Relaxed structures from a DFT study of MeOH adsorbed on GaAs(110), with one OH on each top Ga and one H on each top As

They can include metastable forms and reference structures, such as a clean host or a free molecule. Learned potentials proposed many of the starting structures, and made any amorphous part.

A slab (As30CGa30H28O13), relaxed in r2SCAN+rVV10 with the first 42 atoms held:
102
Lattice="11.9803 0 0 0 11.2952 0 0 0 29" pbc="T T F"
H 0.693 4.458 5.005
H 4.683 4.457 5.003
H 8.671 4.458 5
H 0.688 10.106 5.002
H 4.677 10.106 5
H 8.676 10.107 5.001
O 3.862 4.509 5.504
O 7.853 4.507 5.505
O 11.853 4.505 5.507
O 3.858 10.156 5.505
O 7.857 10.155 5.505
O 11.848 10.156 5.504
H 2.028 2.266 5.864
H 6.022 2.264 5.863
H 10.014 2.266 5.864
H 2.027 7.912 5.863
H 6.022 7.912 5.863
H 10.016 7.911 5.863
Ga 0.007 5.607 6.942
Ga 4 5.609 6.94
Ga 7.993 5.608 6.941
Ga 0.006 11.257 6.94
Ga 3.999 11.257 6.94
Ga 7.994 11.256 6.94
As 2.003 1.36 7.065
As 5.997 1.359 7.064
As 9.991 1.36 7.066
As 2.004 7.007 7.065
As 5.997 7.007 7.065
As 9.991 7.006 7.065
Ga 1.995 2.848 9.015
Ga 5.989 2.847 9.014
Ga 9.982 2.848 9.015
As 0 4.254 8.992
As 3.993 4.253 8.988
As 7.986 4.253 8.988
Ga 1.995 8.495 9.015
Ga 5.989 8.495 9.014
Ga 9.983 8.493 9.014
As -0.001 9.901 8.988
As 3.993 9.901 8.988
As 7.987 9.9 8.988
Ga 7.99 0.018 10.981
As 2.013 1.391 10.964
As 5.968 1.389 10.973
As 9.992 1.412 10.99
Ga 0.005 5.667 10.99
Ga 3.994 5.668 10.975
Ga 7.977 5.655 10.996
As 2.006 7.081 11.014
As 5.982 7.083 10.997
As 9.978 7.059 10.991
Ga 0.007 11.287 11.003
Ga 3.983 11.215 11.063
Ga 2.002 2.845 12.9
Ga 5.982 2.824 12.931
Ga 5.87 8.637 12.892
Ga 9.979 2.823 12.976
As 4 4.247 12.977
As 7.982 4.237 13.003
As 11.976 4.235 12.976
Ga 2.128 8.547 12.985
Ga 9.979 8.485 12.967
As 0.029 9.844 12.987
As 7.976 9.885 12.956
As 3.978 10.107 13.226
As 5.987 7.128 14.806
As 9.981 1.286 14.908
As 1.868 1.524 14.945
As 2.039 6.961 14.93
As 9.991 6.98 14.924
As 6.067 1.463 14.981
Ga 0.019 5.571 15.01
Ga 4.09 5.625 14.998
Ga 7.917 5.677 14.993
Ga 0.035 11.199 15.007
Ga 7.956 11.189 15.007
H 1.347 2.595 15.88
Ga 3.945 0.884 16
H 6.549 2.517 15.952
H 10.017 2.181 16.122
H 10.012 7.887 16.126
H 6.002 7.958 16.063
H 2.042 7.831 16.162
O 11.946 4.418 16.431
O 4.493 4.59 16.498
O 7.458 4.76 16.517
O 7.814 10.121 16.471
O 0.06 10.175 16.506
H 5.452 4.667 16.665
H 8.172 4.258 16.92
H 0.946 10.156 16.887
H 4.164 3.272 17.007
H 8.635 10.08 16.972
O 3.666 10.701 16.994
H 4.481 10.231 17.192
H 0.006 4.886 17.271
O 4.005 2.315 17.395
H 2.082 2.794 18.057
C 3.009 2.35 18.428
H 2.827 1.325 18.746
H 3.39 2.936 19.264

A slab (As30CGa30H28O13), relaxed in r2SCAN+rVV10 with the first 42 atoms held:
102
Lattice="11.9803 0 0 0 11.2952 0 0 0 29" pbc="T T F"
H 0.693 4.458 5.005
H 4.683 4.457 5.003
H 8.671 4.458 5
H 0.688 10.106 5.002
H 4.677 10.106 5
H 8.676 10.107 5.001
O 3.862 4.509 5.504
O 7.853 4.507 5.505
O 11.853 4.505 5.507
O 3.858 10.156 5.505
O 7.857 10.155 5.505
O 11.848 10.156 5.504
H 2.028 2.266 5.864
H 6.022 2.264 5.863
H 10.014 2.266 5.864
H 2.027 7.912 5.863
H 6.022 7.912 5.863
H 10.016 7.911 5.863
Ga 0.007 5.607 6.942
Ga 4 5.609 6.94
Ga 7.993 5.608 6.941
Ga 0.006 11.257 6.94
Ga 3.999 11.257 6.94
Ga 7.994 11.256 6.94
As 2.003 1.36 7.065
As 5.997 1.359 7.064
As 9.991 1.36 7.066
As 2.004 7.007 7.065
As 5.997 7.007 7.065
As 9.991 7.006 7.065
Ga 1.995 2.848 9.015
Ga 5.989 2.847 9.014
Ga 9.982 2.848 9.015
As 0 4.254 8.992
As 3.993 4.253 8.988
As 7.986 4.253 8.988
Ga 1.995 8.495 9.015
Ga 5.989 8.495 9.014
Ga 9.983 8.493 9.014
As -0.001 9.901 8.988
As 3.993 9.901 8.988
As 7.987 9.9 8.988
Ga 7.991 0.016 10.983
As 2.013 1.392 10.973
As 5.967 1.386 10.964
As 9.991 1.412 10.99
Ga 0.009 5.66 10.994
Ga 3.987 5.669 10.974
Ga 7.981 5.664 10.989
As 2.003 7.083 11.014
As 5.98 7.083 10.999
As 9.985 7.06 10.991
Ga 0.008 11.288 11.001
Ga 3.98 11.213 11.064
Ga 2.001 2.822 12.933
Ga 5.984 2.85 12.895
Ga 5.874 8.634 12.898
Ga 9.977 2.821 12.978
As 3.989 4.246 12.973
As 7.988 4.249 12.991
As 11.978 4.225 12.981
Ga 2.127 8.545 12.988
Ga 9.981 8.487 12.966
As 0.031 9.844 12.983
As 7.978 9.887 12.965
As 3.98 10.104 13.229
As 5.982 7.117 14.811
As 9.982 1.288 14.909
As 6.076 1.513 14.936
As 2.033 6.958 14.935
As 9.989 6.978 14.918
As 1.886 1.492 14.997
Ga 0.016 5.566 15.011
Ga 4.081 5.619 14.996
Ga 7.917 5.671 14.991
Ga 0.025 11.183 15.008
Ga 7.93 11.225 14.998
H 6.574 2.575 15.892
Ga 3.993 0.863 15.996
H 1.385 2.553 15.953
H 10.024 2.184 16.122
H 5.99 7.944 16.069
H 10.025 7.882 16.125
H 2.041 7.828 16.166
O 11.903 4.397 16.412
O 4.468 4.572 16.491
O 7.486 4.733 16.513
O 11.941 10.088 16.458
O 7.635 10.246 16.505
H 5.425 4.643 16.658
H 8.235 4.301 16.934
H 8.446 9.921 16.907
H 4.088 3.238 17.009
H 0.748 10.167 17.005
H 4.886 10.263 16.998
O 4.014 10.675 17.012
H 0.172 4.799 17.249
O 3.931 2.294 17.41
H 5.836 2.237 18.274
C 4.784 2.137 18.555
H 4.609 1.143 18.96
H 4.526 2.898 19.292
